{"compound": "thermal ALD of Rh on Rh(111) from Rh(Me-amd)(CO)2, then chd", "system": "doses: 10 Pa for 2 s then 100 Pa for 10 s, with 5 s purges, Me-amd: N,N'-dimethylacetamidinate, chd: 1,3-cyclohexadiene", "method": "a mean-field microkinetic model on rev-vdW-DF2 (worse than guessing on published processes)", "remark": "this model missed its lab check; the model has no sink for the precursor's carbon, so any that stays limits growth; no growth of Rh, with solid C favoured; that may be false, as this functional puts deposition too far uphill", "net growth per cycle (GPC) of Rh at 100 °C [atoms/nm²]": 0.00, "net growth per cycle (GPC) of Rh at 200 °C [atoms/nm²]": 0.018, "net growth per cycle (GPC) of Rh at 300 °C [atoms/nm²]": 0.10}